We ran RPBE on PbGe2SiS5 [Cm] (remark: doubtful: it includes the strain energy of another functional's geometry) and found that its ΔHf is -0.21 eV/atom.
We ran PBE+D3(BJ) on AlCl3 [R-3c] (remark: doubtful: it includes the strain energy of another functional's geometry) and found that its ΔHf is -1.51 eV/atom. In the lab, AlCl3 (C2/m) shows a formation enthalpy of -704.2 kJ/mol (298.15 K).
When Sc3Ga2N5 [Immm] is calculated with MACE-MPA-0 (machine-learned potential), the ΔHf is -1.18 eV/atom.
We ran revPBE+D3(BJ) on Mg5Zn [P2/m] (remark: doubtful: it includes the strain energy of another functional's geometry) and found that its ΔHf is 0.00 eV/atom.
When As4Ga3In2P [R3m] is calculated with GGA-PBEsol, the ΔHf is -0.25 eV/atom.
We ran PET-OMAD-S (machine-learned potential) on N5Nb2Ta2Ti [I4/mmm] and found that its ΔHf is -1.33 eV/atom.
When AuIn2 [P-3m1] is calculated with GGA-PBEsol, the ΔHf is -0.12 eV/atom. Experimentally, AuIn2 (Fm-3m) has a formation enthalpy of -18 kcal/mol (298.15 K).
When As3In7Sb4 [Cm] is calculated with GGA-PBEsol, the ΔHf is -0.11 eV/atom.